At the r2SCAN+SOC level, a (0001) slab of Au₂CuZn₄ [R3̄m, No. 166] (film thickness 6.8 Å) shows a surface energy of 1.02 J/m^2.
According to AM05, the (110) surface of Nb5CrMn4 [P4/mmm] (8.6 Å film) has a DOS near EF (about ±0.2 eV) of 0.829 states/eV per atom, an electron spin polarization in an energy window around EF of -23.81 % and a maximum site-projected spin moment of 2.275 μ_B.